{"compound": "Ba2SrCl6", "space_group": "Immm", "system": "(100) surface, 10.1 Å film", "method": "HISS", "remark": "doubtful: it includes the strain energy of another functional's geometry", "surface energy σ [J m⁻²]": 0.27}
{"compound": "Ga7AlAs2Sb6", "space_group": "Cm", "system": "neutral O interstitial, 32-atom cell", "method": "DD-r2SCANH", "calculated maximum gap around the Fermi energy [eV]": 0.851, "calculated electronic gap between occupied and empty levels [eV]": 0.851}